First-principles data

| Formula | Space group | Theory | Remark | Energy of mixing from NiAl7 and PtAl7 in the C2/m structure [meV/atom] |
|---|---|---|---|---|
| NiPtAl14 | Cmmm, No. 65 | PBE+rVV10L | doubtful: it includes the strain energy of another functional's geometry | 1.464 |